{"compound": "rhombohedral Ba4Zn2In", "space_group": "R-3m, #166", "system": "(10-11) face, 4.9 Å thick film", "method": "PBEsol", "density of states within about 0.2 eV of the Fermi energy [states/eV per atom]": 1.176}
{"compound": "tetragonal FeAlO4", "space_group": "I4_1md, #109", "system": "(110) face, 8.7 Å thick film", "method": "r2SCAN", "remark": "not the ground state", "magnetization M [μB/atom]": 0.5}
{"compound": "monoclinic FrPbSb", "space_group": "C2/m, #12", "method": "SG4", "density of states within about 0.2 eV of the Fermi energy [states/eV per atom]": 0.188}
{"compound": "Pb3Sn2Se5", "space_group": "R-3m", "system": "(11-20) surface, 8.5 Å film", "method": "PET-OMAD-S (machine-learned potential)", "surface energy [J/m2]": 0.3}